Calculated properties

| formula | case | theory | remark | result |
|---|---|---|---|---|
| scission by HF(aq) with CH3COOH(aq) of the Si–N bond in the Si(NH2)2(OH)-NHSiH3 cluster model of SiN_x | 3 further explicit waters, etchant at 1 mol/L, its parts already together, associative path | ωB97M-V/C-PCM//B3LYP-D4 | this method missed its lab check | free energy ΔG of the fifth activated complex (2 hydrogen transfers) relative to the separate reactants at 25 °C -32.1 kJ mol⁻¹; G_rel of the 5th intermediate (adduct, T = 25 °C, referenced to separated reactants) -78.4 kJ mol⁻¹; Gibbs free energy of TS6 (Si-N bond cleavage) relative to the separated reactants at 25 °C -62.5 kJ mol⁻¹; relative Gibbs energy of the post-reaction complex (25 °C, separated reactants as zero) -99.0 kJ mol⁻¹ |
| brookite TiO2(111) (Pbca, free-standing slab, 6 cation layers) | indexed on a 9.2 × 5.4 × 5.1 Å cell, bare | r²SCAN+rVV10 | not checked against measurements | average bond length of 2-fold coordinated surface O 1.83 Å; ⟨q_Bader⟩ of surface O_2c -1.06 e; average bond length of 3-fold coordinated surface O 1.97 Å; ⟨q_Bader⟩ of surface O_3c -1.19 e |
| Li-doped antipolar orthorhombic Pbca HfO2 with 6.25% Li on the cation sites and 4.69% charge-compensating O vacancies on the O sites | stress-free, one quasi-random Hf30Li2O61 cell | r²SCAN+rVV10 | - | volume per cation 32.94 Å³ |
| Al(CH3)ClI adsorbed on Al-terminated D023-ZrAl3(110) | - | RPBE//rev-vdW-DF2 | the same calculation in rev-vdW-DF2 missed its lab check on binding energies; some starts fell apart, so it may be short-lived | Gibbs free energy change on adsorption (harmonic) at 200 °C and 10 Pa 0.23 eV; Gibbs free energy change on adsorption (harmonic) at 300 °C and 10 Pa 0.50 eV; Gibbs free energy change on adsorption (harmonic) at 400 °C and 10 Pa 0.77 eV |
| alpha-gallium mononitride | germanium–fluorine defect pair (Ge_{Ga}–F_{i}), charge 0, Cs symmetry, local vibrational mode: the 2nd highest of 8 found about its light atoms | DFT-r2SCAN | further local modes may be missing | harmonic wavenumber 800 1/cm |
| reaction HI* → H* + I* on Ru(0001) precovered with 1.3 PhEt per nm² | 1.59 nm² cell, PhEt: ethylbenzene | RPBE//rev-vdW-DF2 | the clean surface's value is doubtful; the clean surface's cell may differ in width | transition-state energy relative to that on the clean surface, both referenced to the gas phase 0.36 eV |
| a shorted capacitor of polar (Pca21) HfO2 (001) between W(110) electrodes | 8 cation planes thick, bcc W strained to fit the film, abrupt single-domain model, polarization counted from cubic fluorite, with 1/2 O removed for each outermost cation at its top interface, polarized away from the top interface | r²SCAN+rVV10 | not checked against measurements | ΔΦ_Bn (top interface, vs. stoichiometric interface) -0.03 eV |
| monoclinic Hf0.5Zr0.5O2, space group P21/c, doped with silver (6.25% of cation sites) and containing 4.69% compensating oxygen vacancies | stress-free, one quasi-random Hf15Zr15Ag2O61 cell | r²SCAN+rVV10 | not checked against measurements | calculated electronic band gap (counting any defect levels) 2.7 eV |